According to r2SCAN, Ti-doped Σ13 (431)[-111] symmetric tilt grain boundary in fcc Cu (solute on the Cu site 2.4 Å away from the interface plane, boundary area of 0.98 nm² per solute atom) (remark: this method missed its lab check) has a segregation energy from substitutional solution in bulk copper (negative when the solute is bound) of -0.21 eV.